- diffusion of the Co vacancy along the Σ9 (221)[1-10] symmetric tilt grain boundary in fluorite CoSi2: DFT-r2SCAN (remark: not checked against measurements) segregation energy relative to the same defect in bulk CoSi2 (negative = favourable) -0.75 eV
- diffusion of the Co self-interstitial along the coincidence interface of Si-terminated CoSi2(111) with Ta-terminated WC-type TaN(0001), matched at 7:12 surface cells, rotated by 10.9°, TaN strained by -2.2% and -2.2%: DFT-r2SCAN (remark: this method missed its lab check; an idealized interface; may depend on the cell's width) segregation energy relative to the same defect in bulk CoSi2 (negative = favourable) 0.05 eV